Computed values

| formula | system | theory | remark | relative energy of the parent bulk polymorph, referenced to bulk monoclinic P21/c [meV per cation] |
|---|---|---|---|---|
| a free-standing (011) film of 5 cation layers cut from non-polar orthorhombic (Pbcn) ZrO2 | indexed on a 5.0 × 5.6 × 5.2 Å cell, bare | LDA on r2SCAN+rVV10 geometries | not checked against measurements | 198.1 |